Simulation summary

formula, symmetry, case, functional, remark, result
monoclinic zirconium(IV) oxide, P2₁/c, "(C(O)–F(O)) defect complex, charge -1, on the O site with 4 Zr at 2.15 to 2.27 Å and the O site with 3 Zr at 2.05 to 2.16 Å, atom: Zr with 5 O at 2.08 to 2.29 Å, 1 C at 2.12 Å and 1 F at 2.35 Å, 2.1 Å from the defect", HSE06 ΔSCF on r2SCAN geometries, "such values missed their lab check, which had only other elements", binding-energy shift of the Zr 3d photoemission peak from its position in the defect-free material -1.24 eV
the reaction Si2H6* → SiH3SiH2* + H* on Mo(110) precovered with 7.1 F per nm², -, 1.12 nm² cell, r2SCAN+rVV10//rev-vdW-DF2, "the same calculation in rev-vdW-DF2 missed its lab check on clean surfaces' barriers; the layer rearranges into a higher form than its reference, and a lower one may exist; an adsorbate has partly split; the barrier may be far too high, as the path may not begin at the reactant's lowest pose", "reverse barrier height, Eb,rev, from products at infinite separation on the surface 1.60 eV"
non-crystalline Si₃N₄ with 4.3 surface NH₂ and 4.3 surface NH per square nanometer, -, "reaction CHO2* + H* → HCOOH at a full inhibitor layer of HCOOH (bound by HCOOH + NH2* → CHO2* + NH3; 4.3 per nm²), cell footprint 1.16 nm²", transition-state theory on optB88-vdW//r2SCAN+rVV10, r2SCAN+rVV10 missed its lab check on layers' densities and losses; its edge-sharing tetrahedra may be unusually reactive; no saddle was found; one patch of a glass that a learned potential made; the loss may only thin the layer; the slab has a lower form; with estimated vibrations, "log10(r_net / s⁻¹) per site at 150 °C, competing reactions neglected -37.4; log10(r_net / s⁻¹) per site at 250 °C, competing reactions neglected -27.0; log10(r_net / s⁻¹) per site at 350 °C, competing reactions neglected -20.1; log10(r_net / s⁻¹) per site at 450 °C, competing reactions neglected -15.0"
aluminium (Al), Fm3̄m, "Mo_Al-O_i pair, 108-site supercell, pair separation 3.44 Å, 2 common host neighbors, O coordinated by 4 Al", PBEsol on rescaled r2SCAN geometries, "not checked against measurements; takes r2SCAN's k-mesh correction, which is too large for this functional; may not be converged with the k-mesh", "E_bind (> 0 attractive, < 0 repulsive) 0.030 eV"
fluorine-functionalized amorphous SiO₂ at a coverage of 4.1 F/nm², -, "reaction F* + MoCl5 → Cl* + MoFCl4, cell footprint 1.45 nm²", r2SCAN+rVV10, not checked against measurements; one patch of a glass that a learned potential made; the slab has a lower form, adsorbed-product state energy with respect to the isolated reactants 0.19 eV; overall energy change of reaction from isolated reactants to isolated products 0.44 eV; desorption energy of the gaseous by-product 0.26 eV
Rh(CF3C(O)CC(CF3)O)(CO)2 adsorbed on Rh(211), -, -, rev-vdW-DF2, -, minimum Rh(ads)-Rh(surf) bond distance 2.65 Å; closest C(ads)–Rh(surf) contact 1.99 Å; closest O(ads)–Rh(surf) contact 2.10 Å; length of the longest Rh-C bond within the adsorbed species 2.05 Å; length of the longest C-O bond within the adsorbed species 1.27 Å; maximum C-C bond length within the adsorbate 1.55 Å
"SiH3(NMe2) adsorbed on fluorinated rutile TiO2(110), with 5.2 terminal F and 5.2 bridging F per nm²", -, "coverage 0.87 per nm², reacted: its Si on 2 F, rearranged, and in the adsorbate 1 Si-H bond opened and 1 N-H bond formed", rev-vdW-DF2//r2SCAN+rVV10, "not checked against measurements; electrons probably enter the slab's conduction band, so it's sensitive to the cell and method; depends on the slab's thickness; the surface is metastable, as it has a lower form; other products may be lower", "reaction energy for chemisorption from the gas, with reaction at the surface (negative = exothermic) -3.24 eV"
bare Ru(0001), -, "tetrakis(dimethylamido)hafnium adsorbed on a full inhibitor layer of 3-hexyne (bound by hexyne → C6H9* + ½ H2; 3.2 per nm²), 1.57 nm² cell, gas at 10 Pa", transition-state theory on rev-vdW-DF2//r2SCAN+rVV10, not checked against measurements; with estimated vibrations, "log10 θ_mol,eq (fractional, non-reactive) at 250 °C -8.9"
MoCl₅ adsorbed on Si-terminated Mo₃Si(110) precovered with 5.2 I per nm², -, 1.35 nm² of surface per periodic cell, rev-vdW-DF2, an adsorbed state may be short-lived, net atoms-in-molecules (AIM) charge of the adsorbate -0.89 e; ΔΦ_ads 0.80 eV; maximum harmonic vibrational wavenumber of the adsorbate 363 cm⁻¹
elemental silicon (Si), -, "(B(Si)–Ga(Si)) defect complex, lowest-energy configuration for each charge state", HSE06 hybrid DFT, the spin is unsure, "trap level Et − Ev (0/-) 0.22 eV; shift per unit pressure of the (0/-1) defect level measured from the valence band edge, ET − EV -39 meV/GPa; pressure coefficient of the (0/-1) transition level relative to the conduction band, as depth below the CBM 21 meV/GPa"
β-Mn-type Mo₃Al₂C, -, structure optimized with r2SCAN, HSE06 + Boltzmann transport with a constant mean free path, not checked against measurements, "orbital MR (B ⊥ I, Bλ = 100 T nm, three-axis average) 3.8 %; orbital MR (B ⊥ I, Bλ = 1000 T nm, three-axis average) 89 %; orbital magnetoresistance with field parallel to current (average of three axes, B times mean free path = 100 T nm) 2.1 %; orbital magnetoresistance with field parallel to current (average of three axes, B times mean free path = 1000 T nm) 30 %"
free-standing (101) slab of polar orthorhombic (Pca21) HfO₂ with 5 cation layers, -, "polar along c, both faces bare", one-shot HSE06 on r2SCAN+rVV10 orbitals and geometries, not checked against measurements; it may have no barrier to the lower form; only metastable; the k-mesh can miss a band edge, ionization potential of the positively poled surface 6.16 eV; IP (P⁻ surface) 7.36 eV; electron affinity (positive polarization face) 1.55 eV; electron affinity E_vac − EC on the side with negative bound polarization charge 2.75 eV; calculated bandgap (counting any surface states) 4.61 eV
isolated neutral N–Ca atom pair, -, "lowest-lying state found, classical elastic scattering, repulsive part of the interaction, vs. relative kinetic energy", scalar-relativistic r2SCAN, not checked against measurements; the basis may hold a barely bound electron too tightly, transport cross-section σtr at E = 300 eV 1.17 Å²; transport cross-section σtr at E = 1000 eV 0.511 Å²; transport cross-section σtr at E = 3000 eV 0.202 Å²
aqueous-phase ligand exchange equilibrium [Fe(H₂O)₆]³⁺ + CH₄N₂O ⇄ [Fe(CH₄N₂O)(H₂O)₅]³⁺ + H₂O, -, "ligand, in any protonation state: urea", LC-ωPBE-D3(BJ)/SMD//B3LYP-D4 with no outer waters, the same calculation in ωB97M-V/SMD missed its lab check; the method's mean absolute error on like measurements is 8.8 log units, base-10 logarithm of the binding constant K at 25 °C 4.6
gaseous BH3, -, name: borane, ωB97M-V//ωB97X-D3(BJ), -, H 1s character of the vertically ionized orbital 54 %; B 2p character of the vertically ionized orbital 38 %; share of the vertical-ionization hole orbital not accounted for by the isolated atoms' occupied shells 8 %; rms radius of the hole orbital for vertical ionization 1.3 Å
gas-phase dissociation NMe2Pr → (CH3)2NCHCH2CH3 + H, -, "parent molecule: N,N-dimethylpropylamine", B2GP-PLYP-D3(BJ)//ωB97X-D3(BJ), not checked against measurements, bond dissociation energy (BDE) at 0 K 3.80 eV
fragmentation of the adsorbed aluminum amidinate Al(Me-amd)(C₂H₅) into Al(Me-amd)* + C₂H₅* on CoAl(110) terminated by a layer of aluminum and cobalt atoms, -, "Me-amd: N,N'-dimethylacetamidinate", RPBE//rev-vdW-DF2, this method puts whole depositions too far uphill, energy of reaction with all species adsorbed separately -0.56 eV
adsorbate-free Ag(111) surface, -, "ordered monolayer of the thiol C18H38S (R-SH → RS* + ½ H2, R = octadecyl), 4.63 molecules/nm², 1 per cell", r2SCAN+rVV10 on rev-vdW-DF2 geometries, this kind of calculation missed its lab check; without the metal adatoms that real thiolates bind; such changes were mostly too negative, work-function modification Δϕ due to the coating -0.47 eV
gas-phase electron-impact dissociative ionization e + Si(SiH₃)Cl₃ → Si(SiH₃)Cl₂⁺ + Cl + 2e, -, -, PBE0-D3(BJ)//ωB97X-D3(BJ), not checked against measurements, 0 K thermochemical threshold energy 11.84 eV
"initially pristine wurtzite-phase ZnO (101̄0), with 3.0 O per nm² replaced by S", -, simulation cell with a 1.34 nm² cross-section parallel to the surface, HSE06//r2SCAN+rVV10, -, slab VBM vs. vacuum -6.63 eV; conduction band minimum of the slab relative to vacuum -4.55 eV
the gas-phase dissociation YCl2Br⁻ → YClBr⁻ + Cl, -, -, ωB97M-V//ωB97X-D3(BJ), not checked against measurements, ΔE_diss(0 K) 5.21 eV
low-density amorphous InGaZnO₄ (5.53 g/cm³), -, "Ga atom (bonded to 4 O; 3.16 Å from the defect) at an O vacancy holding one H (charge +1; as H on metal; the missing O was bonded to 2 In, 1 Ga and 1 Zn; nearest metals Ga at 1.7 Å, Zn at 2.0 Å, In at 2.6 Å, In at 2.9 Å and Ga at 3.2 Å)", HSE06 on r2SCAN geometries, such values missed their lab check; a learned potential made the glass, gallium-71 quadrupolar coupling C_Q -28.9 MHz
gas-phase dissociative electron attachment e⁻ + TiCp2Me → TiCpMe + Cp⁻, -, -, PBE0-D3(BJ)//ωB97X-D3(BJ), not checked against measurements, 0 K thermochemical threshold energy 2.15 eV
moly disilicide (MoSi₂), I4/mmm, "freestanding 0.78-nm-thick (001)-oriented thin film, 6-atomic-layer slab, both surfaces Si-terminated, unrelaxed spacing of 1.29 Å to the subsurface Mo layer, ordered F adlayer (9.7 atoms/nm²) on the top surface, T = 300 K, transport along [010]", RPBE on rescaled r2SCAN geometries, not checked against measurements, ballistic conductance per unit width 5.76 G₀/nm; ballistic conductance per unit area 0.566 ×10¹⁵ S/m²; ballistic conductance per unit area relative to bulk 5.08; electrical conductivity normalized to the bulk value for the same constant relaxation time 3.35